crystal; space group; method; lowest optical phonon at the zone centre (negative if imaginary) [cm⁻¹]
intermetallic Mn2ZnAl; No. 123; GGA-PBE; 164.3